Simulation summary

PBEsol predicts that rhombohedral Pt<sub>2</sub>Au<sub>3</sub> in No. 166 ((0001) biaxial strain, ε = -1%) has a DOS within ~0.2 eV of E<sub>F</sub> of 0.439 states/eV per atom, an energy relative to the unstrained structure of 3.315 meV atom⁻¹ and an average in-plane stress (tensile positive) of -3.433 GPa.
LDA gives CaF2-type CoSi<sub>2</sub> a DOS within ~0.2 eV of E<sub>F</sub> of 0.338 states/eV per atom and an average Fermi velocity of 7.601 10⁵ m/s.
AM05 gives orthorhombic Nb<sub>4</sub>CN<sub>3</sub> in No. 38 a DOS within ~0.2 eV of E<sub>F</sub> of 0.390 states/eV per atom.
PBEsol gives LaNiSb2 in P4/nmm a DOS within ~0.2 eV of E<sub>F</sub> of 0.676 states/eV per atom.